Computed values

Crystal, Space group, Case, Method, Remark, Result
MgFeCr3AlO8, R3m, "neutral H interstitial, 28-atom cell", TM, not the ground state, density of states within about 0.4 eV of the Fermi level 0.203 states/eV per atom; spin polarisation near the Fermi level -99.52 %; net spin moment of the cell 25 μB; largest spin moment on one atom 3.337 μB
Au3In2Sb, Cmcm, -, DFT-PBEsol, -, density of states within about 0.4 eV of the Fermi level 0.370 states/eV per atom
Y4GaTeSe2, P2/m, "neutral Ga-on-Se antisite (site 2 of 2), 32-atom cell", HSE03, -, density of states within about 0.4 eV of the Fermi level 0.319 states/eV per atom
Ba2S, P4/nmm, -, HLE17, -, density of states within about 0.4 eV of the Fermi level 0.855 states/eV per atom
A15 SnTa3, -, "lutetium replacing tin, 1/8 substitution", DFT-PBEsol, -, density of states within about 0.4 eV of the Fermi level 0.928 states/eV per atom
Co3CuS8, R-3, "tin replacing cobalt, 1/6 substitution", DFT-PBEsol, -, density of states within about 0.4 eV of the Fermi level 0.477 states/eV per atom; spin polarisation near the Fermi level 21.16 %; net spin moment of the cell 4.512 μB; largest spin moment on one atom 0.961 μB
HfSc14Ti, Amm2, "neutral interstitial hafnium, 32-atom supercell", HISS, -, density of states within about 0.4 eV of the Fermi level 0.969 states/eV per atom
Mo3B2, P4/mbm, "Mg substituting for Mo (6-fold site), 16.7% Mg", DFT (LDA), -, density of states within about 0.4 eV of the Fermi level 0.345 states/eV per atom
AgAl7, Fm-3m, "Cd substituting for Ag, 1 in 4", DFT-HSE06, doubtful, density of states within about 0.4 eV of the Fermi level 0.292 states/eV per atom
Ge7Rh5, I4mm, "neutral vacant germanium site (site 3 of 3), 36-atom supercell", DFT-HSE06, "doubtful: the average over energy may be far from the value at the Fermi level itself, and can even change the other way", density of states within about 0.4 eV of the Fermi level 0.331 states/eV per atom
Bi2SnZr6, P31m, "neutral bismuth on the zirconium site (4-fold site), 27-atom supercell", MS1, -, density of states within about 0.4 eV of the Fermi level 0.643 states/eV per atom
La4InGa2, R-3m, -, r²SCAN+SOC, -, density of states within about 0.4 eV of the Fermi level 0.890 states/eV per atom
Y2CSe, R-3m, -, WC, -, density of states within about 0.4 eV of the Fermi level 0.128 states/eV per atom
Ag6Sn2Zn, Immm, "neutral vacant silver site (10-fold site), 27-atom supercell", r²SCAN+rVV10, -, density of states within about 0.4 eV of the Fermi level 0.338 states/eV per atom
AsSc2Sn, R-3m, "neutral scandium on the arsenic site, 28-atom supercell", DFT-HSE06, -, density of states within about 0.4 eV of the Fermi level 0.562 states/eV per atom
AgCa2Sn4Zn3, C222, "germanium replacing tin (site 2 of 3), 1/12 substitution", DFT-r2SCAN, -, density of states within about 0.4 eV of the Fermi level 0.238 states/eV per atom
Hf5Ir3, P63/mcm, -, DFT-HSE06, -, density of states within about 0.4 eV of the Fermi level 0.697 states/eV per atom
MgIrCoAl, F-43m, "Zn substituting for Co, 1 in 8", optB86b-vdW, -, density of states within about 0.4 eV of the Fermi level 0.534 states/eV per atom; spin polarisation near the Fermi level -7.70 %; net spin moment of the cell 0.560 μB; largest spin moment on one atom 0.573 μB
Hf5IrNi2, Fmmm, -, vdW-DF3-opt1, -, density of states within about 0.4 eV of the Fermi level 1.007 states/eV per atom
MnNb, Pm-3m, -, DFT-r2SCAN, -, density of states within about 0.4 eV of the Fermi level 0.363 states/eV per atom
Hf2IrO8W, Cmm2, "neutral vacant hafnium site (site 2 of 2), 24-atom supercell", DFT-HSE06, "doubtful: the run may have ended in a false, metastable or unconverged electronic or spin state", density of states within about 0.4 eV of the Fermi level 0.189 states/eV per atom
Hf2Ge, I4/mcm, "K substituting for Hf, 1 in 16", r²SCAN+SOC, -, density of states within about 0.4 eV of the Fermi level 0.598 states/eV per atom
AgCuZn2, I-4m2, -, r²SCAN+SOC, -, density of states within about 0.4 eV of the Fermi level 0.219 states/eV per atom
Nb10Pd2TaTi3, Pmmm, -, DFT-PBEsol, -, density of states within about 0.4 eV of the Fermi level 1.329 states/eV per atom; energy of mixing from Ta2Nb5Pd and Ti2Nb5Pd in the I4/mmm structure 1.250 meV/atom